Computed values

r2SCAN+D3(BJ) predicts that monoclinic Sb2Ga2STe3Se2 (space group #8) (remark: doubtful: the cell and its end members may not have kept one structure) has an energy of mixing from Sb2Ga2SSe5 and Sb2Ga2STe5 in the Cm structure of 20.38 meV/atom.